First-principles data

Calculations on RbBi2Br7 (P-1) with r2SCAN+rVV10 (remark: without LO-TO splitting) yield a highest Γ-point phonon frequency of 198 cm⁻¹.
Calculations on ZrTi2S6 (C2/m) with r2SCAN+D4 (remark: without LO-TO splitting) yield a highest Γ-point phonon frequency of 375 cm⁻¹.